First-principles data

NiNa2CuO4 (P2/m, no. 10); r²SCAN; average of the 2 shortest interatomic distances from the Na site 2.355 Å